DFT results

| formula | space group | method | remark | ΔE<sub>mix</sub> vs. C2/m Ba<sub>4</sub>RhP and C2/m Ba<sub>4</sub>RhAs [meV per atom] |
|---|---|---|---|---|
| Ba<sub>8</sub>Rh<sub>2</sub>AsP | #2 | r²SCAN | doubtful: it includes the strain energy of another functional's geometry | 1.069 |